First-principles data

| Compound | Space group | System | Functional | Longest distance from Zn to its first shell of neighbours [Å] | Mean transverse strain [%] |
|---|---|---|---|---|---|
| MgZnO2 | Cm | uniaxial strain ∥ [001]: +4.5% | GGA-PBE | 2.038 | -1.474 |